According to r2SCAN meta-GGA, Ir5Sc4Zn (#123) has a states at the Fermi level per eV per atom of its element (Sc 3d) of 0.16, a states at the Fermi level per eV per atom of its element (Ir 5d) of 0.17 and a states at the Fermi level per eV per atom of its element (Zn 3d) of 0.009.
According to r2SCAN meta-GGA, Pd3Au2B (Immm) has a states at the Fermi level per eV per atom of its element (Pd 4d) of 0.21, a states at the Fermi level per eV per atom of its element (Au 5d) of 0.099 and a states at the Fermi level per eV per atom of its element (B 2p) of 0.24.